pristine (111) facet of Ni, ordered monolayer of the carboxylic acid C13H10O2 (R-COOH → RCOO* + ½ H2, R = biphenyl-4-yl), coverage 3.21 molecules nm⁻², 1 per surface cell | optB88-vdW on rev-vdW-DF2 geometries (remark: not checked against measurements; uncertain by about 0.2 μB) | spin moment of the ferromagnetic slab after coating minus that before: 0.1 μB per molecule